Calculated properties

gas-phase NbBr<sub>5</sub> + Al(C<sub>2</sub>H<sub>5</sub>)<sub>3</sub> ligand-exchange product complex before dissociation into Nb(C<sub>2</sub>H<sub>5</sub>)Br<sub>4</sub> and Al(C<sub>2</sub>H<sub>5</sub>)<sub>2</sub>Br, in the singlet electronic state / PBE0-D3(BJ)//ωB97X-D3(BJ) (remark: not checked against measurements) / enthalpy relative to the separated reactants at 298 K: -134.4 kJ/mol
gaseous GeCl2(NH2)2 / PBE0-D3(BJ) / electric dipole moment: 1.77 D / E(HOMO): -8.27 eV / computed HOMO-LUMO separation: 7.35 eV / zero point energy: 145.4 kJ/mol / standard molar entropy at 298 K: 371 J/(mol K) / harmonic ν̃ of the most intense IR band: 577 cm-1
surface reaction SiClF<sub>2</sub>* → SiClF* + F* on the Si-terminated PtSi(011) surface (axes b < a < c) / r2SCAN+rVV10//rev-vdW-DF2 (remark: not checked against measurements) / ΔE of reaction with adsorbates at infinite separation: -0.17 eV
β-Si3N4(0001) with 6.0 NH2 and 6.0 NH per nm², band of the symmetric N-H stretch of NH2 bonded to Mo (one mode per cell) at the reacting site after the step N-MoCl4* + NH3 → N-MoCl3(NH2)* + HCl (earlier: MoCl5 binds at N-H and loses Cl as HCl; one surface proton had also moved), 1.5 nm² cell / GGA-PBEsol (remark: not checked against measurements; the product may have lower forms) / out-of-plane IR intensity per cell: 4.0 km/mol
Mo(110), with half a layer of O in threefold hollows (2×1), surface Mo atom (bonded to O and 10 Mo, and to C of the adsorbate; 1.1 Å below the adsorbate-free surface's top heavy atom) beside intact adsorbed HfCp2Me2, coverage 0.89 per nm² / r2SCAN on r2SCAN+rVV10 geometries (remark: at best metastable, as a reacted form is lower) / Bader charge on Mo in the ground state: 0.53 e / Mo Bader charge (core-hole state, incl. hole charge): 0.07 e
Ru(0001), with a quarter layer of O in hcp hollows (2×2), C atom (in C10H9Ru; bonded to H, 2 C and Ru; one of 8 alike) of the adsorbed product of the step RuCp2 → C10H9Ru* + H* (RuCp2 dissociates at a C-H bond of a ring), coverage 0.99 per nm² / PBEsol ΔSCF on r2SCAN+rVV10 geometries (remark: its lab check passed, but had no case like this; the product may have lower forms; the hole is probably overscreened in this small cell; a charge-transfer final state, so the main line may lie higher) / C 1s XPS peak position on a Fermi-referenced binding-energy scale calibrated with one measured line: 284.83 eV
monoclinic HfO<sub>2</sub>(-111) after fluorination to a coverage of 18.3 F/nm², one impact of a neutral 15 eV Ar atom, incident along the normal, aimed at a point 0.1 Å from the middle of the widest gap between the top atoms, on a line that passes 1.73 Å from F 1.0 Å above the top and 1.85 Å from F 0.3 Å above the top, slab at 0 K / RPBE on r2SCAN geometries (remark: not checked against measurements; one trajectory, not a mean; too near zero to tell its sign) / net energy change of the relaxed slab plus any departed species at rest, relative to the pristine slab and the free projectile: -0.15 eV
AlH(N(CH3)2)2 adsorbed on Al-terminated Al3Ta(110) / rev-vdW-DF2 / adsorption-induced change in zero-point energy: 0.06 eV / adsorbate net charge from Bader charge analysis: -0.86 e / Δφ on adsorption at 1.4 nm² per adsorbate: -0.75 eV / highest-frequency harmonic mode of the adsorbate: 3018 cm-1
bare rutile SnO2(110), reaction Sn(CH3COO)4* + 4 H* (on O) → Sn vacancy holding 4 H + Sn(CH3COO)4(g) at a top Sn atom (originally bonded to 5 O), 1.29 nm² cell / RPBE//r2SCAN+rVV10 (remark: not checked against measurements; a state may be metastable; crowded by its periodic images; sensitive to the slab's thickness) / desorption energy of the etching product: 0.10 eV
HfF4(100), reaction Hf* + 4 F* + 3 CH3COOH(g) → Hf vacancy + HfF(CH3COO)3(g) + 3 HF(g) at a top Hf atom (originally bonded to 6 F), 1.52 nm² cell / RPBE//r2SCAN+rVV10 (remark: r2SCAN+rVV10 missed its lab check on which materials etch) / net reaction energy per atom removed: 1.74 eV
gaseous RuMe⁻, triplet, anion of: methylruthenium / B2GP-PLYP-D3(BJ)//ωB97X-D3(BJ) (remark: the singlet is spin-contaminated, so the true gap is probably about twice this) / relative electronic energy of the singlet (triplet = 0): 0.39 eV
Cr_W defect in a free-standing 2H-WS<sub>2</sub> monolayer / r2SCAN+rVV10 (remark: a lower bound, as the guest's own compounds aren't counted; not checked against measurements) / neutral defect formation energy (W-rich, Cr from bcc Cr): 0.88 eV / neutral defect formation energy (S-rich, Cr from bcc Cr): -1.67 eV